DFT results

Within r²SCAN-L, ordered Mg0.5Cd0.5B2 in Cm (remark: doubtful: it includes the strain energy of another functional's geometry) is found to have an E_form of 0.17 eV atom⁻¹. ordered BeAg2Si0.5Ge0.5Se4 in Amm2 was studied in PBEsol, where its E_form equals -0.29 eV atom⁻¹. ReTiSe4 in Cmmm was studied in RPA@r²SCAN, where its E_form equals -0.46 eV atom⁻¹. CsHN2MoO9 in P2_1/c was studied in mBEEF (remark: doubtful: it includes the strain energy of another functional's geometry), where its E_form equals -1.12 eV atom⁻¹. Within LAK, BaAl2Hf2O8 in P-3 is found to have an E_form of -3.50 eV atom⁻¹. Within r2SCAN, TiRu3 in Pm-3m is found to have an E_form of -0.21 eV atom⁻¹. Within MS-PBEl, Cu2GaMnSe4 in I-42m (remark: doubtful: it includes the strain energy of another functional's geometry) is found to have an E_form of -0.39 eV atom⁻¹. Within PET-OMat-S (machine-learned potential), NbV4Pd5 in P4/mmm is found to have an E_form of -0.20 eV atom⁻¹. Ta4SiC2P in P-6m2 was studied in LDA (remark: doubtful: it includes the strain energy of another functional's geometry), where its E_form equals -0.73 eV atom⁻¹. ordered IrPdSb0.5As0.5 in P4mm was studied in HSE06, where its E_form equals -0.44 eV atom⁻¹. Within SevenNet-l3i5 (machine-learned potential), MoNi7 in P-6m2 is found to have an E_form of -0.07 eV atom⁻¹. CoNi4Ru2Si4 in P3m1 was studied in AM05 (remark: doubtful: it includes the strain energy of another functional's geometry), where its E_form equals -0.45 eV atom⁻¹. Within WC, Pb2La2ZnW2O12 in R-3 (remark: doubtful: it includes the strain energy of another functional's geometry) is found to have an E_form of -2.33 eV atom⁻¹. Within r²SCAN+D3(BJ), C6H12N2S4 in P-1 is found to have an E_form of -0.13 eV atom⁻¹. Within PBEsol, Fe6Co2Pt3Ni in Amm2 is found to have an E_form of -0.08 eV atom⁻¹. Within MACE-MPA-0 (machine-learned potential), Cu2Bi2HfO4SeS in Cmcm is found to have an E_form of -1.46 eV atom⁻¹. Y2CuAgSe4 in C2/m (C2/m chemical order, 0% hetero-pairs) was studied in MACE-MPA-0 (machine-learned potential), where its E_form equals -1.21 eV atom⁻¹. Within PBEsol, Ag3SbO4 in P-43n is found to have an E_form of -0.51 eV atom⁻¹. LiAgPb2S3 in Cm was studied in HSE06, where its E_form equals -0.64 eV atom⁻¹. TiSnTaS6 in R3 was studied in r2SCAN (remark: doubtful: it includes the strain energy of another functional's geometry), where its E_form equals -1.04 eV atom⁻¹. Within LDA, FePt4PdSb in P4/mmm (remark: doubtful: it includes the strain energy of another functional's geometry) is found to have an E_form of -0.13 eV atom⁻¹. ScVFe2C in P4/mmm was studied in PET-OMat-S (machine-learned potential), where its E_form equals -0.11 eV atom⁻¹. RbLiGeF6 in P312 was studied in LDA, where its E_form equals -3.13 eV atom⁻¹. Pd2B in P6_3/mmc was studied in r2SCAN, where its E_form equals -0.12 eV atom⁻¹.